First-principles data

formula; system; theory; remark; result
anatase TiO2 (I41/amd) doped with H on 0.781% of the O sites (4.6×10²⁰ cm⁻³); without spin-orbit coupling, periodic arrangement of neutral dopant atoms, undoped bulk r2SCAN cell dimensions; TASK on r2SCAN geometries; not checked against measurements; "band velocity relative to the undoped band's (corrected for the array's band folding, at the Fermi surface) 0.95; spectral weight kept by the unfolded band (at the Fermi surface) 98 %; share of the band on H (at the Fermi surface) 0.0 %; share of the band on the replaced atom before doping (at the Fermi surface) 0.0 %"
lead-doped 4H-SiC (P6_3mc) containing 3.0×10²¹ cm⁻³ of substitutional Pb_Si (6.25% of that sublattice); periodic supercell, dopant charge state q = 0, h site next to 4 C, undoped r2SCAN cell parameters, site point group 3m, SOC not included; TASK on r2SCAN geometries; "not checked against measurements; another form is close in energy, and other methods may prefer it"; "band velocity relative to the undoped band's (corrected for the array's band folding, conduction band, at the level that one electron per dopant would reach) 0.93; spectral weight kept by the unfolded band (conduction band, at the level that one electron per dopant would reach) 82 %; share of the band on Pb (conduction band, at the level that one electron per dopant would reach) 3.6 %; share of the band on the replaced atom before doping (conduction band, at the level that one electron per dopant would reach) 4.6 %"
bulk GaN (P63mc) in which phosphorus occupies 6.25% of the nitrogen positions (impurity density 2.7×10²¹ cm⁻³); without spin-orbit coupling, periodic arrangement of neutral dopant atoms, undoped bulk r2SCAN cell dimensions; HSE06 on r2SCAN geometries; not checked against measurements; "band velocity relative to the undoped band's (corrected for the array's band folding, conduction band, at the level that one electron per dopant would reach) 1; spectral weight kept by the unfolded band (conduction band, at the level that one electron per dopant would reach) 78 %; share of the band on P (conduction band, at the level that one electron per dopant would reach) 0.8 %; share of the band on the replaced atom before doping (conduction band, at the level that one electron per dopant would reach) 4.1 %"
3C-SiC (F-43m) with Se on 1.56% of the C sites (7.6×10²⁰ cm⁻³); periodic array of neutral dopants, at the undoped r2SCAN lattice, no spin-orbit coupling; TASK on r2SCAN geometries; not checked against measurements; "band velocity relative to the undoped band's (corrected for the array's band folding, at the Fermi surface) 1.01; spectral weight kept by the unfolded band (at the Fermi surface) 76 %; share of the band on Se (at the Fermi surface) 2.8 %; share of the band on the replaced atom before doping (at the Fermi surface) 0.4 %"